Computed values

rev-vdW-DF2 run on Ni(cyclo[CCHCHCHCH])(CH2CHCH2) adsorbed on Al/Ni-terminated NiAl(110) precovered with 3.2 I per nm², 0.94 nm² cell (remark: the layer rearranges into a higher form than its reference, and a lower one may exist) finished: shortest bond from adsorbate Ni to surface Al = 2.51 Å, shortest bond from adsorbate Ni to surface Ni = 2.53 Å, shortest bond from adsorbate C to surface Ni = 2.03 Å, shortest bond from adsorbate C to surface Al = 2.12 Å, longest Ni-C bond length within the adsorbate = 2.12 Å, longest C-C bond length within the adsorbate = 1.48 Å